DFT results

HSE06 on r2SCAN geometries run on a-InGaZnO4 obtained at a quenching rate of 3 K ps⁻¹, In atom (bonded to 5 O; to 4 O without the defect; 3.44 Å from the defect) at an O vacancy (charge +2; the missing O was bonded to 2 Ga and 2 Zn; nearest metals Ga at 2.1 Å, Zn at 2.2 Å, Zn at 2.3 Å, Ga at 2.3 Å and In at 3.4 Å) (remark: such values missed their lab check, which had only other elements; a learned potential made the glass) finished: ¹¹⁵In NMR quadrupolar coupling parameter C_Q = -281 MHz